Simulation summary

A Xe atom (bonded to Hf of the surface) of reacted XeF2 (split into Xe (on Hf) and 2 × F (on Hf)) on hydroxylated monoclinic HfO2(-111), with 2.3 terminal OH and 2.3 bridging OH per nm² (coverage 0.76 per nm²) was studied in r²SCAN+rVV10 (remark: other products may be lower), where its length of the Xe-Hf bond to the substrate equals 3.50 Å and its vertical distance above the highest heavy atom of the adsorbate-free surface equals 1.5 Å.